Compound	Symmetry	Case	Method	Result
V4B6O15	R3	-	PBE+U	E_f -2.71 eV per atom
ZnWO4 (zinc tungstate)	-	atomically thin sheet	HSE06	ionization potential (IP) 8.80 eV
Mg5Cd2O7	I4/mmm	-1.5% biaxial strain in the (001) plane	PET-MAD-S 1.6 (machine-learned potential)	strain energy 4.537 meV per atom; mean in-plane stress (negative in compression) -4.782 GPa
ordered Hg0.5Zn0.5S	P3m1	-	SevenNet-l3i5 (machine-learned potential)	softest optical mode frequency at q = 0 (negative if unstable) 43.06 cm⁻¹
Mn2AuAl	Pmmm	-0.75% (001) biaxial strain	r2SCAN	magnetization M 1.75 μB per atom
Ge2BiSb3Te8	Cm	-	MACE-MPA-0 (machine-learned potential)	volume per atom 30.9 Å³ per atom
MgZn3O4	Cm	+2.4% biaxial strain in the (100) plane	PBEsol	strain energy 8.190 meV per atom; mean in-plane stress (negative in compression) 4.478 GPa
Ga2Sb2PAs3	Cm	-	PBEsol	E_f -0.06 eV per atom